Simulation summary

Task: estimate the transition-state theory on rev-vdW-DF2//r2SCAN+rVV10 result for the reaction Hf(NMe2)4 → Hf(NMe2)3* + NMe2* (Hf(NMe2)4 = tetrakis(dimethylamido)hafnium) at a full inhibitor layer of butyl(dimethylamino)dimethylsilane (bound by SiMe2(nBu)(NMe2) → SiC8H20N* + ½ H2; 1.3 per nm²) on bare Cu(111) (1.48 nm² cell, gas at 10 Pa) (remark: not checked against measurements; an unconfirmed saddle; the inhibitors move aside, over an unknown barrier; with estimated vibrations).
Answer: log10 of the rate constant of the reaction from the adsorbed state in s⁻¹ (250 °C) -2.1

Q: What does r2SCAN+rVV10 give for the reaction O-H* + HfCp2Me2 → O-Hf(C5H5)2Me* + CH4 (HfCp2Me2 = bis(cyclopentadienyl)dimethylhafnium) at a full inhibitor layer of aniline (bound by aniline + OH* → C6H6N* + H2O; 4.2 per nm²), less one molecule per cell, on amorphous HfO2 with 6.7 OH per 100 Å² of surface (supercell area of 1.19 nm²) (remark: one patch of a glass that a learned potential made)?
A: The reacting H-C distance at the transition state is 1.50 Å, the reacting Hf-O distance at the transition state is 2.25 Å, the reacting O-H distance at the transition state is 1.11 Å and the reacting Hf-C distance at the transition state is 2.57 Å.

Task: estimate the scalar-relativistic r2SCAN result for a neutral He atom interacting with a neutral Mn atom in vacuum (lowest electronic state identified).
Answer: energy of the next electron configuration found above the lowest (0.05 Å apart) 0.24 eV, energy of the next electron configuration found above the lowest (0.07 Å apart) 0.02 eV, energy of the next electron configuration found above the lowest (0.1 Å apart) 0.94 eV, energy of the next electron configuration found above the lowest (0.25 Å apart) 0.81 eV, energy of the next electron configuration found above the lowest (0.3 Å apart) 0.57 eV and energy of the next electron configuration found above the lowest (0.35 Å apart) 0.04 eV

Q: What does PBE0-D3(BJ)//ωB97X-D3(BJ) give for the gas-phase dissociation Hdmap → dmap + H (parent molecule: 1-dimethylamino-2-propanol, dmap: 1-dimethylamino-2-propoxyl radical) (remark: not checked against measurements)?
A: The bond dissociation energy at 0 K is 4.21 eV.

Q: What does HSE06 + Boltzmann transport with a constant mean free path give for Lu3Os [Pnma] (r2SCAN structure, axes c < a < b) (remark: the same calculation in r2SCAN missed its lab check)?
A: The ordinary weak-field Hall coefficient at 295 K (negative if electron-like) (field along a) is -5.70 ×10⁻¹⁰ m³/C, the ordinary weak-field Hall coefficient at 295 K (negative if electron-like) (field along b) is -15.9 ×10⁻¹⁰ m³/C, the ordinary weak-field Hall coefficient at 295 K (negative if electron-like) (field along c) is -5.15 ×10⁻¹⁰ m³/C and the ordinary weak-field Hall coefficient at 295 K (negative if electron-like) (averaged over directions) is -8.93 ×10⁻¹⁰ m³/C.

Q: What does B3LYP-D4/C-PCM give for the first reaction intermediate formed when the HF2⁻ ion cleaves the Ga-N bond of Ga(OH)2(H2O)-NHGa(OH)2(H2O) (a model cluster for GaN) in aqueous solution (3 further explicit waters, etchant at 1 mol/L, a path on which the metal first binds the new group; at this point: with the bond whole and a new group other than water on the metal)?
A: The Ga-N distance (bond to the leaving group) is 1.961 Å, the Ga-F distance (new bond) is 1.846 Å and the angle between the new bond and the bond to the leaving group is 107 degrees.

Q: What does ωB97X-D3(BJ) give for gaseous Mo(O)EtCl⁻ (doublet, rearranged, anion of: chloro(ethyl)oxomolybdenum)?
A: The Mo-O distance is 1.681 Å, the shortest Mo-C distance is 2.131 Å and the Mo-Cl distance is 2.395 Å.

Task: estimate the DD-r2SCAN + one-dimensional multiphonon theory with HSE06 coupling result for Se(C) in 4H-carborundum (C(h) site, total magnetization 1 μ_B (q = +1) and 0 μ_B (q = 0)) (remark: from an extrapolated curve; near or past the s-wave limit, so it only shows fast capture; such values missed their lab check badly, and real capture can be far faster).
Answer: direct multiphonon capture cross-section at 300 K (electron capture at charge +1) 1.7e-13 cm²

Task: estimate the r2SCAN result for an O atom (bonded to 3 In and 1 Zn; 2.56 Å from the defect) at interstitial H (charge -1; as H on metal; nearest metals Zn at 1.6 Å, In at 2.3 Å, In at 2.5 Å, Zn at 2.8 Å and In at 3.1 Å) in a-InZnO (In:Zn = 1:2) (remark: not checked against measurements; a learned potential made the glass; the structure isn't a minimum in HSE06; usually not the lowest form at this charge; includes a lasting rearrangement of the glass; without the cell's charged background, about 0.2 eV higher per unit of positive charge; with the core hole its sign may differ).
Answer: initial-state O 1s binding-energy shift (relative to its element's mean in the defect-free film) -0.09 eV and initial-state O 1s binding-energy shift (relative to the same atom without the defect) 0.10 eV

Q: What does ωB97X-D3(BJ) give for gaseous TiCpCl3⁺ (doublet, cation of: trichloro(cyclopentadienyl)titanium)?
A: The zero-point energy is 2.398 eV.

Q: What does PBEsol give for the band of the O-H stretch of hydrogen-bonded OH bonded to Si (the lower in wavenumber of 2 such; one mode per cell) at the reacting site after the step O-SiHCl2* + H2O → O-SiHCl(OH)* + HCl (earlier: SiHCl3 binds at O-H and loses Cl as HCl) on amorphous SiO2 with 4.1 OH per nm² (1.5 nm² cell) (remark: one small patch, and a learned potential made the glass; the product may have lower forms)?
A: The mean length of the stretching bonds is 1.020 Å.

Q: What does r2SCAN+rVV10 give for the reaction Cl(surface) + 1/2 F2(g) → F(surface) + 1/2 Cl2(g) on (2×1) Si(100) with Cl on every dimer atom, one each, after 6.8 nm⁻² of the Cl is displaced by F (cell area 1.18 nm²) (remark: this method missed its lab check on metals)?
A: The mean reaction energy (from zero up to this coverage) is -2.02 eV.

Q: What does PBEsol give for W (wolfram) [Im-3m] (shear plane (123), shear direction [11-1], remaining stresses zero)?
A: The true shear stress (at 21% shear strain) is 21.0 GPa, the true shear stress (at 24.5% shear strain) is 20.7 GPa and the true shear stress (at 28% shear strain) is 16.2 GPa.

Task: estimate the r2SCAN+rVV10 result for an unsupported (11-20) nanosheet of 10 cation layers taken from the wurtzite polymorph of AlN (P6_3mc) (3 HF(ads) per side per cell, cell area 27 Å²) (remark: not checked against measurements).
Answer: surface stress along the cell's 4.97 Å edge (positive if tensile) -4.33 N/m, surface stress perpendicular to the cell's 4.97 Å edge (positive if tensile) -0.84 N/m and magnitude of the shear surface stress along the cell's 4.97 Å edge 0.42 N/m

Q: What does ωB97M-V//ωB97X-D3(BJ) give for the gas-phase dissociative ionization e⁻ + TiCl(OEt) → TiCl + OEt⁺ (rearranged) + 2 e⁻ (remark: not checked against measurements; unsure, as CCSD(T) disagrees)?
A: The thermochemical threshold energy at 0 K is 11.00 eV.

Task: estimate the RPBE on rescaled r2SCAN geometries result for a freestanding 1.07-nm-thick (001)-oriented thin film of Al3Ti (titanium trialuminide) [I4/mmm] (D022 structure, 5 atomic layers, both faces Al-terminated, 300 K, current along [010]) (remark: not checked against measurements).
Answer: ballistic conductance per width (Fermi level shifted by -0.2 eV) 5.74 G₀/nm, ballistic conductance per width (Fermi level shifted by -0.1 eV) 5.73 G₀/nm, ballistic conductance per width (Fermi level shifted by +0.1 eV) 5.10 G₀/nm and ballistic conductance per width (Fermi level shifted by +0.2 eV) 5.25 G₀/nm

Task: estimate the r2SCAN + Landauer transport result for the (120) twinning boundary in the MnP-type phase of NiSi (remark: this method missed its lab check on pure metals' clean boundaries).
Answer: specific resistance 1.77 fΩ m², mean electron reflection probability 51.2 % and Landauer conductance per area 0.2887 ×10¹⁵ S/m²

Q: What does r2SCAN+SOC + Boltzmann transport with a constant mean free path give for Ni2Lu Laves phase [Fd-3m] (r2SCAN-relaxed structure) (remark: the same calculation in r2SCAN missed its lab check)?
A: The apparent carrier density from the size of the mean Hall coefficient at 295 K is 6.44 ×10²² cm⁻³ and the Hall mobility at 295 K per nm of mean free path is 0.620 cm²/(V s).

Q: What does rev-vdW-DF2 give for the reaction CH* → C* + H* on Al-terminated γ-TiAl(110) (remark: this method missed its lab check)?
A: The activation barrier from the adsorbed reactant is 1.17 eV.

Q: What does r2SCAN+rVV10 give for polar orthorhombic (Pca21) ZrO2 with Gd on 6.25% of the cation sites and Ta on 6.25% of the cation sites (stress-free, one quasi-random Zr28Gd2Ta2O64 cell, uniform polarization reversal with oxygen crossing the cation planes, through Pbcm) (remark: not checked against measurements)?
A: The switching barrier is 123.7 meV per formula unit, the energy of the reversed state relative to the start, with the dopants left in place is 0.0 meV per formula unit and the spontaneous polarization (half the charge switched along c) is 66.5 μC/cm².

Q: What does r2SCAN+rVV10 give for a free-standing (101) film of 12 cation layers cut from non-polar orthorhombic (Pbcn) Hf0.5Zr0.5O2 (indexed on a 4.9 × 5.7 × 5.2 Å cell, Hf and Zr in alternate planes, bare) (remark: not checked against measurements; the k-mesh can miss a band edge)?
A: The ionisation energy (face with the higher vacuum level) is 6.87 eV, the ionisation energy (face with the lower vacuum level) is 6.79 eV, the electron affinity (face with the higher vacuum level) is 2.50 eV, the electron affinity (face with the lower vacuum level) is 2.43 eV and the theoretical band gap (counting any surface states) is 4.4 eV.

Task: estimate the ωB97M-V//ωB97X-D3(BJ) result for the gas-phase dissociative ionization e⁻ + AsMe2Ph → AsMePh⁺ + CH3 + 2 e⁻ (remark: not checked against measurements).
Answer: thermochemical threshold energy at 0 K 9.86 eV

Task: estimate the binary-encounter-Bethe (BEB) theory on Hartree-Fock orbitals with an ωB97M-V threshold result for gaseous VCp (name: (cyclopentadienyl)vanadium) (remark: not checked against measurements; Hartree-Fock's electronic state may differ from DFT's).
Answer: electron-impact ionization rate coefficient (Maxwellian electrons, kT = 2 eV) 2.9e-15 m³/s, electron-impact ionization rate coefficient (Maxwellian electrons, kT = 3 eV) 1.1e-14 m³/s, electron-impact ionization rate coefficient (Maxwellian electrons, kT = 5 eV) 3.9e-14 m³/s and electron-impact ionization rate coefficient (Maxwellian electrons, kT = 10 eV) 1.4e-13 m³/s

Q: What does LAK on r2SCAN geometries give for a Zn atom (bonded to 5 O; 2.49 Å from the defect) at interstitial H (charge -1; as a hydroxyl; nearest metals Zn at 2.4 Å, Zn at 2.5 Å, Ga at 2.5 Å, Ga at 2.5 Å and In at 2.8 Å) in non-crystalline InGaZnO4 (remark: such values missed their lab check; a learned potential made the glass; metals trap two of the electrons, and in HSE06 such forms are almost never as stable as charge +1)?
A: The quadrupole coupling C_Q of ⁶⁷Zn is -17.4 MHz.

Q: What does r2SCAN+rVV10 give for the reaction Si-OH + H2 → Si-H + H2O of one molecule with one Si-OH bond in OH-containing amorphous SiO2 (OH/Si molar ratio 1/6, cell composition Si36O75H6) (at one 1.6 Å bond picked for a low product, with the attacked Si bonded to 4 O, and the leaving O to 1 H and 1 Si at an angle of 118° to the bond, before the molecule comes) (remark: the glass is a bond-switching model)?
A: The Bader charge of the attacked Si is 3.27 e and the Bader charge of the leaving O is -1.48 e.

Q: What does B3LYP-D4/C-PCM give for the second intermediate in the H3PO4-assisted hydrolysis of the Si–N bond of SiF3-NHSiH3 (silicon nitride cluster model) in aqueous solution (3 further explicit waters, etchant at 1 mol/L, associative path; at this point: adduct)?
A: The Si-N distance (bond to the leaving group) is 1.924 Å, the Si-O distance (new bond) is 1.662 Å and the angle between the new bond and the bond to the leaving group is 87 degrees.

Q: What does r2SCAN-D4//ωB97X-D3(BJ) give for gaseous tBuCOOH (name: pivalic acid) (remark: this method's mean absolute error is over its lab check's limit)?
A: The vertical ionization energy is 9.85 eV.

Task: estimate the HISS result for a regular Hf-O bond near the interface of amorphous HfO2 on amorphous SiO2 (2.1 Å into the amorphous HfO2 from interface 1, total charge 0, reaction: among the atoms of Hf-O + NH3, a step that breaks Hf-O, Hf-O, Hf-O, Hf-O, Hf-O, Hf-O, Hf-O and N-H and forms Hf-O, Hf-N, Hf-O and O-H) (remark: one path at one site in one model; a more direct path may be much lower; an end point may not be fully relaxed; more than one step, with one saddle converged; not checked against measurements).
Answer: forward barrier 2.64 eV and reverse barrier 0.06 eV

Q: What does ωB97M-V/SMD//B3LYP-D4 give for the aqueous cleavage of the Si-N bond of Si(OH)2-NH in the ring Si(OH)2NH(SiH2NH)3 (a cluster model of silicon nitride) by F⁻ (1 M etchant, 3 more waters treated explicitly, associative channel) (remark: this method missed its lab check; ωB97M-V's Si-N barriers are far below those from measured etch rates)?
A: The Gibbs energy barrier at 25 °C (largest rise from the reactants or any minimum reached first) is 75.2 kJ/mol, the log10 of the Eyring rate per bond in s⁻¹ (25 °C, 1 mol/L of etchant) is -0.4 and the log10 of the second-order Eyring rate constant per bond in L mol⁻¹ s⁻¹ (25 °C, dilute limit) is -0.4.

Task: estimate the HSE06 on r2SCAN+rVV10 geometries result for Hf0.5Zr0.5O2 in the monoclinic P21/c phase, V substituting on 6.25% of cation sites and N on 3.12% of anion sites (no applied stress, one SQS realization with cell contents Hf15Zr15V2O62N2) (remark: not checked against measurements).
Answer: theoretical band gap (counting any defect levels) 3.9 eV

Q: What does HSE06 on r2SCAN+rVV10 geometries give for polar orthorhombic HfO2 (space group 29) with a cation-site Zr fraction of 25% (stress-free, single Hf24Zr8O64 special quasirandom structure, collective polarization reversal through the Pbcm intermediate with oxygen crossing the cation planes) (remark: not checked against measurements)?
A: The switching barrier is 190.8 meV per formula unit.

Task: estimate the rev-vdW-DF2 on r2SCAN+rVV10 geometries result for the reaction Ge-S + H2O → Ge-OH + H-S of one molecule with one Ge-S bond in glassy GeS2 (one scissile bond of 2.15 Å selected for a low-lying transition state, with 3 S around the target Ge and 2 Ge around the leaving S, whose other bond is at 105° to it) (remark: the same calculation in r2SCAN+rVV10 missed its lab check on reaction energies; a learned potential made the glass; the attacked bond doesn't fully break).
Answer: reaction energy (from the free gas and the empty glass, negative if favourable) -0.65 eV